DFT results

YHfCu2Ga2 (space group P-6m2, hexagonal) by r2SCAN meta-GGA => magnetic moment 0.12 μB/atom
Sr2CuO4 (space group I4/mmm) by r2SCAN meta-GGA => interband part of Im ε(ω) at a photon energy of 0.5 eV 12, interband part of Im ε(ω) at a photon energy of 0.75 eV 6.4, interband part of Im ε(ω) at a photon energy of 1 eV 4.1, interband part of Im ε(ω) at a photon energy of 1.25 eV 5.2, interband part of Im ε(ω) at a photon energy of 1.5 eV 6.5, interband part of Im ε(ω) at a photon energy of 2 eV 5.1
K2TlCu2Cl6 (space group P-1) by r2SCAN+rVV10 => magnetic moment 0.09 μB/atom
LaPt2P2 (space group I4/mmm, tetragonal) by r2SCAN meta-GGA => La-5d N(E_F) per eV per La atom 0.15, La-4f N(E_F) per eV per La atom 0.059, Pt-5d N(E_F) per eV per Pt atom 0.11, P-3p N(E_F) per eV per P atom 0.14
Pd6PtGe2 (space group R-3m) by r2SCAN meta-GGA => Pd–Ge nearest-neighbor distance 2.44 angstrom, Pt–Ge nearest-neighbor distance 2.51 angstrom, Pd–Pt nearest-neighbor distance 2.64 angstrom
Li2HoBiS4 (space group P2/m, monoclinic) by r2SCAN meta-GGA => heat of formation -1.49 eV per atom
Hf2PdAl8 (space group P4/mmm, tetragonal) by r2SCAN meta-GGA => R(450 nm) 54 %, R(550 nm) 51 %, R(633 nm) 51 %, R(650 nm) 52 %
Cm4VO4Se4 (space group C2/m, monoclinic) by r2SCAN meta-GGA => Cm 6d orbital occupancy per atom 1.4, occupied Cm 6d band center relative to the VBM -3.40 eV, Cm 5f orbital occupancy per atom 7.1, occupied Cm 5f band center relative to the VBM -2.10 eV, n(V 3d) per atom summed over filled states 3.3, centre of gravity of the occupied V 3d states with respect to the top of the valence band -2.72 eV
Ir3Ga2S2 (space group R-3m, rhombohedral) by r2SCAN meta-GGA => ħω_p (intraband, unscreened) 3.43 eV, lowest plasmon energy ħω_pl 22.77 eV, absorptance averaged over the solar spectrum in the opaque limit 52 %, T_lum (film thickness 10 nm) 26 %, width of the energy range where the principal components of Re ε differ in sign 0.00 eV, avg. Im ε_inter for λ from 800 to 2500 nm 12
ordered K3OBr0.5Cl0.5 (space group Cmmm, orthorhombic) by HSE06 hybrid DFT => computed smallest direct gap 2.32 eV, computed band gap with SOC 2.32 eV
Li3ReH8 (space group I-42m, tetragonal) by r2SCAN meta-GGA => Re–H nearest-neighbor distance 1.69 angstrom, Li–H nearest-neighbor distance 1.93 angstrom
Ba6Sb3O2 (space group I4/mmm, tetragonal) by r2SCAN+rVV10 => real part of the relative permittivity at 633 nm 7.2, imaginary relative permittivity (2nk) at 633 nm 1.6